DFT results

According to r2SCAN+rVV10, a neutral sulfur vacancy (V_S) in BaAc2S4 (No. 122) (S-rich limit) has a defect formation enthalpy ΔH_f of 4.93 eV.
At the DFT (r2SCAN) level, Ac2Pd6Si (R-3m) shows a mass per unit volume of 10.51 g/cm^3, an E_compound − E_competing phases of -20 meV per atom, an atomization energy per atom of 4.90 eV atom⁻¹ and a density of states at the Fermi level of 0.45 per eV per atom.
At the DFT (r2SCAN) level, the (02-21) surface of Y2Ru3Ir (R-3m) shows a work function of 3.71 eV.
According to an estimate of Ce³⁺'s light (r2SCAN+U ΔSCF and a learned potential's force constants, scaled to measurement), Rb4Gd2MgHfO8 (Cmcm) has an estimated Ce³⁺ 5d→4f emission energy of 1.75 eV.
According to r2SCAN+rVV10, CrB6O12 (No. 148) has a formation enthalpy of -2.23 eV atom⁻¹.
At the DFT (r2SCAN) level, Li8Hf3TiN8 (No. 2) shows a formation enthalpy of -1.32 eV atom⁻¹.
At the r2SCAN+D4 level, Hf3TiPo2 (No. 99) shows a cell volume per atom of 25.6 A^3/atom.
According to DFT (r2SCAN), aluminum nitride (No. 136) has a shear modulus of 109 GPa and a Young's modulus (Y) of 276 GPa. Measurements on AlN (P63mc) find a shear modulus of 127 GPa (ceramic). Measurements on AlN (phase not stated) find a Young's modulus of 310 GPa (ceramic, liquid-phase sintered).
According to r2SCAN+rVV10, HfGe11S24 (No. 3) has a shear modulus of 15 GPa and a Young's modulus (Y) of 37 GPa.
According to DFT (r2SCAN), a helium interstitial defect (He_i) in RbZrTi4NbSi10As2 (No. 25) has a binding energy E_b of one inserted He atom of -0.77 eV, a relaxation volume of one He interstitial of 6.7 Å^3 and a net cell magnetic moment change ΔM for one added He atom of 0.00 μ_B.
At the DFT (r2SCAN) level, Co2NiSi (Cmcm) shows a mass per unit volume of 7.99 g/cm^3, an E_compound − E_competing phases of 68 meV per atom, an atomization energy per atom of 4.94 eV atom⁻¹ and a density of states at the Fermi level of 0.68 per eV per atom.
At the DFT (r2SCAN) level, the (10-13) surface plane of NaTaTe2 (No. 194) (remark: may be polar) shows an E_surf of 0.39 J m⁻².
At the DFT (r2SCAN) level, Cs2NdTbTe4 (No. 13) shows a bulk modulus B_0 of 28 GPa.
At the DFT (PBEsol) level, Ba16Sr7PtU8O48 (No. 139) shows a formation enthalpy of -2.99 eV atom⁻¹.
At the DFT (r2SCAN) level, hexagonal lanthanum oxide (No. 164) shows a high-frequency dielectric constant ε_∞ (r2SCAN) of 4.45. Experimentally, it has an electronic permittivity of 4 (refractive index squared).
According to DFT (r2SCAN), LiMgHf2B6 (No. 160) has a mass per unit volume of 6.84 g/cm^3, an E_compound − E_competing phases of 38 meV per atom, an atomization energy per atom of 6.00 eV atom⁻¹ and a density of states at the Fermi level of 0.16 per eV per atom.